DFT results

[DFT (r2SCAN)] Si impurity at the hcp Ru (11-24)[1-100] symmetric tilt GB, 1.55 solute atoms/nm² (remark: this method missed its lab check): most negative segregation energy among the sites, from the most stable site in bulk Ru (negative = attractive) = -1.17 eV